Simulation summary

A neutral Cd vacancy in AgCd2CCl (Pm) (30-atom cell, from the pure elements) was studied in PET-OMat-S (machine-learned potential), where its energy of formation equals 1.46 eV.

K4SnSiO6 (P21/m) was studied in r2SCAN (remark: doubtful), where its formation enthalpy equals -2.11 eV atom⁻¹.

Within PET-MAD-S 1.6 (machine-learned potential), the (100) facet of La2Sb (I4/mmm) (film thickness 9.3 Å) is found to have an E_surf of 0.83 J m-2.

NaLiGe2Si2N6 (Cm) was studied in PBE, where its harmonic average of the effective mass of holes over crystal directions equals 1.625 mₑ, its Hill-averaged shear modulus G_H equals 93.14 GPa, its Hill-averaged Young's modulus equals 231.0 GPa, its frequency of the highest optical mode at Γ in the computed cell equals 988.1 cm⁻¹, its ΔE_mix vs. Cm NaGeSiN3 and Cm LiGeSiN3 equals 32.32 meV per atom and its ν (Hill average) equals 0.240.

Within PBE, the (11-20) facet of AgCuCl2 (P3m1) (film thickness 7.9 Å) is found to have an E_surf of 0.00 J m-2.

Within r2SCAN+rVV10, zinc-blende scandium(III) nitride is found to have a calculated min. direct gap of 2.804 eV. In experiments on ScN (rock-salt, Fm-3m), the smallest direct gap is 2.1 eV.

A Sb-for-Te substitution in WMoS3Te (P3m1) (sublattice concentration 1/4) was studied in PBE (remark: doubtful: the moment doesn't fit the electron count, so bands are partly filled on this k-mesh), where its calculated width of the largest electronic gap close to E_F equals 0.445 eV and its calculated ε(lowest unoccupied) − ε(highest occupied) equals 0.000 eV.

The (11-20) surface of NbP (P-6m2) (4.9 Å film) was studied in LDA, where its density of electronic states g(E) within roughly 0.2 eV on either side of the Fermi level equals 1.020 states/eV per atom.